First-principles data

compound, space group, case, theory, remark, result
the gas-phase dissociative ionization e⁻ + CoCp(C2H4)2 → CoCp(C2H4)⁺ + C2H4 + 2 e⁻, -, -, PBE0-D3(BJ)//ωB97X-D3(BJ), not checked against measurements; the double hybrid and the other functionals disagree, thermodynamic threshold energy at 0 K 7.21 eV
gaseous InCl2(Me-amd)⁺, -, "doublet, cation of: dichloro(N,N'-dimethylacetamidinato)indium", ωB97X-D3(BJ), -, center-to-ligand In-Cl separation 2.265 Å; center-to-ligand In-N separation 2.278 Å; θ_Cl-In-Cl 136 deg; Cl–In–N interatomic angle 109 deg; θ_N-In-N 57 deg
monoclinic (P21/c) Hf0.5Zr0.5O2 with Gd on 3.12% of the cation sites and F on 1.56% of the anion sites, -, "stress-free, one quasi-random Zr16Hf15GdO63F cell", r²SCAN+rVV10, not checked against measurements, energy relative to the polar o-phase (Pca2_1) -34.7 meV per formula unit
gas-phase reaction [AlCl2(OAc)]2 → 2 AlCl2(OAc), -, -, a collision-limit estimate on ωB97M(2)//PBE0-D3(BJ), not checked against measurements, "upper-bound log10 k(p→∞) at 200 °C, with k in s⁻¹ 4.2; upper-bound log10 k(p→∞) at 300 °C, with k in s⁻¹ 6.9; upper-bound log10 k(p→∞) at 400 °C, with k in s⁻¹ 8.9"
CH3C(CH3)OH* → CH3C(CH2)OH* + H* on Ru(0001), -, -, harmonic transition-state theory on r²SCAN+rVV10//rev-vdW-DF2, the same calculation in rev-vdW-DF2 missed its lab check on barriers, "log10 k_f(200 °C) in s⁻¹ 8.9; log10 k_f(300 °C) in s⁻¹ 9.6; log10 k_f(400 °C) in s⁻¹ 10.2; log10 of the reverse rate constant in s⁻¹ at 300 °C, per site at unit coverages 3.1"
amorphous InGaZnO_x (In/Ga/Zn molar ratio 10/1/1), -, "O atom (bonded to 2 In and 1 Ga at 1.80 to 2.16 Å), sample 4, generated by quenching, no defect introduced", r²SCAN with semicore states, such values missed their lab check; a learned potential made the glass, nuclear quadrupole coupling constant C_Q of ¹⁷O 4.76 MHz
LuAgSi, P-62m, r2SCAN structure, PBEsol + Boltzmann transport with a constant mean free path, the same calculation in r2SCAN missed its lab check; so anisotropic that a polycrystal's value can lie far from the mean, "295 K ordinary Hall coeff. (low field, B along a, − for electrons, + for holes) -22.4 ×10⁻¹⁰ m³/C; ordinary part of the weak-field Hall coefficient at 295 K for H//c (R_H < 0 if electron-like) 45.7 ×10⁻¹⁰ m³/C; ordinary R_H at 295 K (low-field limit, directional average, negative if electron-like) 0.317 ×10⁻¹⁰ m³/C"
N2 adsorbed on Rh(111) precovered with 11.9 F per nm², -, 1.01 nm² cell, r²SCAN+rVV10//rev-vdW-DF2, the same calculation in rev-vdW-DF2 missed its lab check on clean surfaces; the slab's lower magnetic state isn't used, "ΔE_ads (negative for stable adsorption) -0.63 eV; change in adsorbate binding energy from the clean surface (positive = weakened, negative = strengthened) 0.13 eV"
Ce-substituted HfO2 with the tetragonal P42/nmc structure and an Ce cation fraction of 6.25%, -, "film constrained in plane to the (111) net of the polar phase, biaxially strained by -2%, own lowest-energy orientation, alloy modeled by one Hf30Ce2O64 SQS", DFT-r2SCAN, "not checked against measurements; the tetragonal cell is distorted, and is tetragonal only on average", "shortest axis of the pseudocubic unit cell 5.137 Å; intermediate pseudocubic lattice constant 5.145 Å; max(a_pc, b_pc, c_pc) 5.306 Å"
short-circuited Ru(0001)/Pca2_1-Hf0.5Zr0.5O2(111)/Ru(0001) heterostructure, -, "6 cation planes thick, ordered alloy, hcp Ru strained to fit the film, abrupt single-domain model, polarization counted from cubic fluorite, with 1 O added for each outermost cation at its top interface, at the top electrode", PBEsol on r²SCAN+rVV10 geometries, the same calculation in r2SCAN+rVV10 missed its lab check; includes any change in the interface's bonding, change in electron Schottky barrier height on polarization reversal (P away from minus toward the electrode) -0.03 eV
amorphous Si3N4 with 4.3 NH2 and 4.3 NH per nm², -, "etch step (*N)2(*NH)Si(NH2) + HF(g) → (*N)2(*NH)SiF + NH3(g) (HF replacing NH2, with a neighbouring group of the surface as the proton's relay), at the Si that starts bonded to N at 1.71, N at 1.71, N at 1.81 and N at 1.85 Å, whose 1.71 Å bond breaks, 1.16 nm² cell", r²SCAN+rVV10, "not checked against measurements; its edge-sharing tetrahedra may be unusually reactive; one patch of a glass that a learned potential made; one site of one small amorphous model; other bonds change too; the surface is metastable, as it has a lower form", ΣE(isolated products) − ΣE(isolated reactants) -0.98 eV; ΔE (separated reactants → adsorbed products) -1.32 eV; desorption energy E_des of the volatile product 0.35 eV
W(NtBu)2(NMe2)2 adsorbed on bare α-Al2O3(0001), -, "coverage 0.73 × 10¹⁴ cm⁻², molecular state", ωB97M-V//r²SCAN+rVV10, not checked against measurements, binding energy to the surface (negative if bound) -4.10 eV